1. [WO2F3(OH)]²⁻(aq), dist. oct., spin mult. 1: ωB97M-V/SMD//B3LYP-D4 with no outer waters lowest W–F Wiberg bond index 0.40, highest tungsten–fluorine Wiberg bond order 0.52, lowest tungsten–oxido Wiberg bond order 1.54, max WBI(W–O_oxo) 1.58, W–OH Wiberg bond index 0.71